Simulation summary

hydroxylated α-cristobalite SiO2(101) with 4.9 single silanols per nm², etch step (*O)2ZrF2 + HF(g) → (*O)ZrF3···*OH (HF adding across the Zr-O back bond; once the site has reacted with 1 HF; Zr in place of the reacting Si atom; the site also has a dative bond to *OH), 1.63 nm² cell; transition-state theory on HSE06-D3(BJ)//r2SCAN+rVV10 (remark: r2SCAN+rVV10 missed its lab check on barriers); base-10 logarithm of the forward rate per unoccupied site in s⁻¹, from the gas at 1 Torr, 600 °C: 4.6; log10 of the kinetic constant in s⁻¹ for the adsorbed molecule passing over the barrier at 25 °C: 10.5; log10 of the kinetic constant in s⁻¹ for the adsorbed molecule passing over the barrier at 250 °C: 11.6; log10 of the kinetic constant in s⁻¹ for the adsorbed molecule passing over the barrier at 600 °C: 12.3
dimer-reconstructed Si(100)-(2×1) surface with each dimer atom capped by one H, etch step (*Si)Si(OH)3 + H2O(g) → *SiH + Si(OH)4(g) (H2O breaking the last Si-Si back bond; once the site has reacted with 2 H2O), 1.18 nm² cell; transition-state theory on RPBE//r2SCAN+rVV10 (remark: r2SCAN+rVV10 missed its lab check on barriers; a higher saddle may lie on the way); base-10 logarithm of the forward rate per unoccupied site in s⁻¹, from the gas at 1 Torr, 25 °C: -21.0; base-10 logarithm of the forward rate per unoccupied site in s⁻¹, from the gas at 1 Torr, 250 °C: -11.2; base-10 logarithm of the forward rate per unoccupied site in s⁻¹, from the gas at 1 Torr, 600 °C: -5.9
Si0.5Ge0.5(100) (2×1) reconstruction with one H on each atom of the dimers, etch step (*Si)2(*SiH)GeH + H2O(g) → (*Si)2GeH(OH) + *SiH2 (H2O breaking the Ge-Si dimer bond), at a site where one Ge atom starts bonded to H at 1.54, Si at 2.40, Si at 2.41, Si at 2.44 Å, 1.22 nm² cell; transition-state theory on HSE06-D3(BJ)//r2SCAN+rVV10 (remark: r2SCAN+rVV10 missed its lab check on barriers; one random arrangement of the alloy); base-10 logarithm of the forward rate per unoccupied site in s⁻¹, from the gas at 1 Torr, 25 °C: -20.3; base-10 logarithm of the forward rate per unoccupied site in s⁻¹, from the gas at 1 Torr, 250 °C: -10.3; base-10 logarithm of the forward rate per unoccupied site in s⁻¹, from the gas at 1 Torr, 600 °C: -4.9; log10 of the kinetic constant in s⁻¹ for the adsorbed molecule passing over the barrier at 25 °C: -14.3; log10 of the kinetic constant in s⁻¹ for the adsorbed molecule passing over the barrier at 250 °C: -3.1